crystal; symmetry; theory; Y 4d partial density of states at the Fermi level per eV per Y atom; Sc 3d partial density of states at the Fermi level per eV per Sc atom; Pt 5d partial density of states at the Fermi level per eV per Pt atom; Ga 4s partial density of states at the Fermi level per eV per Ga atom; Ga 4p partial density of states at the Fermi level per eV per Ga atom
Y2ScPt4Ga3; P-4m2; r²SCAN; 0.89; 0.80; 0.20; 0.037; 0.47